Calculated properties

r²SCAN run on Cs2AgFeCl6 (space group Fm-3m), (110) surface, 10.7 Å film (remark: not the ground state) finished: IP = 6.2 eV
r²SCAN+D3(BJ)-ATM run on Fr4AuBr3 (space group Cmmm), Zn(Au), site fraction 1/4 finished: total magnetic moment per cell = 1 μB, highest spin magnetic moment among all atomic sites = 0.359 μB
r²SCAN run on MnPt8 (space group I4/mmm), neutral Mn(Pt) (next to 2 Mn and 10 Pt), 27 atoms per supercell finished: density of electronic states g(E) within roughly 0.4 eV on either side of the Fermi level = 0.915 states/eV per atom, spin polarization P close to the Fermi level = 19.58 %, highest spin magnetic moment among all atomic sites = 4.149 μB
HSEsol run on GaPbIO6 (11-20) surface (space group P312), t_film = 5.2 Å finished: IP = 7.6 eV
LDA run on NbMoS3Se (space group Cm), nanosheet, thickness of 2 layers finished: density of electronic states g(E) within roughly 0.2 eV on either side of the Fermi level = 0.438 states/eV per atom, highest spin magnetic moment among all atomic sites = 0.001 μB
r²SCAN+SOC run on TiRuRhZn (space group F-43m), (110) surface, 6.4 Å film finished: density of electronic states g(E) within roughly 0.2 eV on either side of the Fermi level = 0.561 states/eV per atom
r²SCAN run on Cu2ZnSnSeTe3 (space group Cm) finished: minimum interatomic distance = 2.424 Å
r²SCAN+SOC run on Hf2Zr2Nb3N7 (space group C2/m) (remark: doubtful: it includes the strain energy of another functional's geometry) finished: formation energy from the elements = -1.6 eV per atom
r²SCAN run on CoPdNi3 (space group Cm) finished: unit-cell parameter a = 8.420 Å, unit cell dimension b = 2.554 Å, c lattice constant = 6.208 Å, theoretical density = 9.809 g/cc, average nearest-neighbor distance = 2.451 Å, β (conventional cell) = 120.0 degrees
r²SCAN+SOC run on Ga8P5Sb3 (space group R3), neutral V(Ga) (next to 2 P and 2 Sb), 32-atom host supercell, chemical potentials taken from the elemental phases (remark: doubtful: it includes the strain energy of another functional's geometry) finished: ΔEf = 2.1 eV
OFR2 run on Hf2VAuC (space group P4/mmm) finished: density of electronic states g(E) within roughly 0.4 eV on either side of the Fermi level = 0.440 states/eV per atom, spin polarization P close to the Fermi level = -0.34 %, highest spin magnetic moment among all atomic sites = 1.085 μB
PET-OMat-S (machine-learned potential) run on Cs2K3CuBi2 (space group R3m) finished: G_VRH = 5.25 GPa, Young's modulus E in the Hill approximation = 13.74 GPa, maximum phonon frequency at Γ (simulation cell) = 184.3 1/cm, excess enthalpy over a mechanical mixture of R-3m Cs5CuBi2 and R-3m K5CuBi2 = -7.442 meV per atom, Poisson's ratio (Voigt–Reuss–Hill average) = 0.310, polycrystalline P-wave velocity = 2.119 km/s
GAM run on Zr4AlGe7 (space group C2), neutral V(Ge) (site 1 of 5), 48 atoms per supercell finished: density of electronic states g(E) within roughly 0.4 eV on either side of the Fermi level = 0.299 states/eV per atom
GGA-PBEsol run on LiLa2TaO6 (space group R-3) finished: unit-cell parameter a = 5.665 Å, c lattice constant = 13.41 Å, theoretical density = 7.506 g/cc, average nearest-neighbor distance = 2.066 Å, minimum interatomic distance = 1.979 Å
BLYP run on CsMoO3 (space group P21/m) finished: magnetization M = 0.2 μB per atom
optB86b-vdW run on Na3Ba3AsSb2 (10-10) surface (space group P-62m), t_film = 21.6 Å finished: IP = 3.0 eV
GGA-PBEsol run on Sc3CoIn2 (space group P4/mmm) finished: average volume per atom = 19 Å^3/atom
r²SCAN run on Y2FeNiGe4 (010) surface (space group Amm2), t_film = 10.2 Å (remark: doubtful: the cells may differ in a second way, such as a distortion that only some of them made, so their differences needn't come from the stated change) finished: work function = 4.2 eV
PBEsol+DMFT run on CaCuO2 (space group P4/mmm) finished: largest local d moment surviving at long times in the paramagnet = 0.216 μB, max. instantaneous d moment = 0.788 μB
HSE12s run on RuPt5Pd4 (110) surface (space group P4/mmm), t_film = 7.7 Å (remark: doubtful) finished: density of electronic states g(E) within roughly 0.2 eV on either side of the Fermi level = 0.909 states/eV per atom
r²SCAN run on Ta2WV3C6 (space group C2/m), neutral Ta-on-V antisite (site 2 of 2), 24-atom cell finished: density of electronic states g(E) within roughly 0.4 eV on either side of the Fermi level = 0.402 states/eV per atom
HSE06+D3 run on HgTeSe2 (space group C2/m), nanosheet, 1-layer finished: IP = 5.9 eV
HSE run on Pt3Ni2CuAl6 (space group Cmmm) finished: density of electronic states g(E) within roughly 0.4 eV on either side of the Fermi level = 0.266 states/eV per atom
r²SCAN+SOC run on RhPd2Cu5 (space group I4/mmm), neutral Rh(Pd), 32-atom host supercell, chemical potentials taken from the elemental phases (remark: doubtful: it includes the strain energy of another functional's geometry) finished: ΔEf = 0.6 eV